Calculated properties

With AM05, we obtain for Ca3Y3P3TeS2 in Cm (remark: doubtful: it includes the strain energy of another functional's geometry) an excess enthalpy over a mechanical mixture of R3m CaYPTe and R3m CaYPS of 23.50 meV/atom.
With WC, we obtain for W substituting for Ti (site 5 of 5) in Hf2ZrTi5N8 in R3m (20% W) a DOS near EF (about ±0.4 eV) of 0.402 states/eV per atom.